Simulation summary

[transition-state theory on ωB97M-V//r²SCAN+rVV10] amorphous SiO2 with 4.1 OH per nm², reaction [C2H3O2]* + WF6 → F* + [C2H3O2]WF5 at a full inhibitor layer of acetic acid (bound by AcOH + OH* → C2H3O2* + H2O; 3.4 per nm²), less one molecule per cell,, 1.45 nm² cell, gas at 10 Pa (remark: not checked against measurements; an unconfirmed saddle; one patch of a glass that a learned potential made; the slab has a lower form; with estimated vibrations): decadic logarithm of the rate coefficient in s⁻¹ for reaction out of the adsorbed state at 400 °C = 4.8
[transition-state theory on optB88-vdW//r²SCAN+rVV10] amorphous Si3N4 film surface with NH2 and NH site densities of 4.3 and 4.3 nm⁻², respectively, reaction [C11H19O2]* + HfCl4 → Cl* + [C11H19O2]HfCl3 at a full inhibitor layer of 2,2,6,6-tetramethyl-3,5-heptanedione (enol) (bound by Hthd + NH2* → C11H19O2* + NH3; 1.7 per nm²), less one molecule per cell,, 1.16 nm² supercell, gas pressure 10 Pa (remark: not checked against measurements; its edge-sharing tetrahedra may be unusually reactive; one patch of a glass that a learned potential made; the reference layer relaxed to a lower form; the slab has a lower form; with estimated vibrations): decadic logarithm of the rate coefficient in s⁻¹ for reaction out of the adsorbed state at 250 °C = -11.3
[transition-state theory on optB88-vdW//r²SCAN+rVV10] bare ruthenium(0001), reaction Ru(chd)(CO)3 → C9H7O3Ru* + H* (by C-H scission; Ru(chd)(CO)3 = tricarbonyl(1,3-cyclohexadiene)ruthenium) at a full inhibitor layer of 3-hexyne (bound by hexyne → C6H9* + ½ H2; 3.2 per nm²), 1.57 nm² supercell, gas pressure 10 Pa (remark: not checked against measurements; an unconfirmed saddle; the inhibitors move aside, over an unknown barrier; with estimated vibrations): decadic logarithm of the rate coefficient in s⁻¹ for reaction out of the adsorbed state at 250 °C = -8.8
[transition-state theory on HSE06-D3(BJ)//r²SCAN+rVV10] amorphous Al2O3 with 7.2×10¹⁴ OH/cm², reaction O-[C3H9Si]* + MoO2Cl2 → O-MoOCl2(O[C3H9Si])* at a full inhibitor layer of chlorotrimethylsilane (bound by SiMe3Cl + H* → SiC3H9* + HCl; 2.7 per nm²), 1.11 nm² supercell, gas pressure 10 Pa (remark: not checked against measurements; one patch of a glass that a learned potential made; the slab has a lower form; with estimated vibrations): decadic logarithm of the rate coefficient in s⁻¹ for reaction out of the adsorbed state at 400 °C = 1.3